MACE-MPA-0 (machine-learned potential) predicts that LuPdZnAl [F-43m] has a K0 of 103 GPa.
optB88-vdW gives Mn₂FePd [P4/mmm, No. 123] a mean atomic volume of 13.1 Å³ per atom.
PET-OMat-S (machine-learned potential) gives Fe₂PtPd₃Ni₂ [Amm2, No. 38] (+2.4% [010] uniaxial strain) a mean atomic volume of 13.7 Å³ per atom.
PET-OMat-S (machine-learned potential) gives Ga₂Al₃PSb₄ [R3m, No. 160] (-1% (0001) biaxial strain) a mean atomic volume of 27.7 Å³ per atom.
HSE06@PBE gives a two-dimensional structure of CdSnO₂ (lattice parameters set to PbSnO₂ values) an EA of 3.13 eV.
r2SCAN predicts that YSc4N5 [Immm] has a hole effective mass (harmonic mean over directions) of 0.358 m0.
PBE+D3(BJ) gives Sn₄S₃Se₅ [P3m1, No. 156] a ρ of 5.796 g/cm3, a nearest-neighbor distance averaged over all atoms of 2.738 Å, an a of 3.749 Å, a cell parameter along the c axis of 22.73 Å and an average Sn-site bond length (6 nearest neighbors) of 2.752 Å.
GW (G0W0@PBE) gives GeSi₃ [P3m1, No. 156] ((0001)-plane biaxial strain: +2.4%, cell clamped out of plane) a calculated band gap Eg of 0.80 eV.
In the lab, unstrained BaCl2 (Pnma) shows a static permittivity of 11.4 (293 K, anhydrous). PBEsol gives barium dichloride [Pnma, No. 62] (-3.6% (001) biaxial strain) a static dielectric constant ε0 of 9.2.
r2SCAN predicts that TaNb₂C₃ [Immm, No. 71] ((001)-plane biaxial strain: +2%, cell clamped out of plane) has a density of electronic states g(E) within roughly 0.2 eV on either side of the Fermi level of 0.340 states/eV per atom, a strain energy of 20.62 meV per atom and a ⟨σ∥⟩ (tension positive) of 14.10 GPa.
PET-OMAD-S (machine-learned potential) gives graphite (carbon) [P6₃/mmc, No. 194] (remark: doubtful: it includes the strain energy of another functional's geometry) a total energy with respect to the R-3m structure of -0.82 meV per atom.
rev-vdW-DF2 predicts that GaTaSe₄ [P2/m, No. 10] (+1.5% [001] uniaxial strain) has a calculated band gap Eg of 0.00 eV.